| Crystal | Space group | Method | Calculated minimum vertical band gap [eV] |
|---|---|---|---|
| Li₂PbF₆ | P3̄1m, No. 162 | DD-RSH-CAM | 9.101 |